We ran PET-OMAD-S (machine-learned potential) on Li$_3$Ag (Pm$\bar{3}$m) (remark: doubtful: the cell and its end members may not have kept one structure) and found that its enthalpy of mixing ΔH$_{mix}$ with respect to pure Fm$\bar{3}$m lithium and Fm$\bar{3}$m silver is -107.0 meV per atom.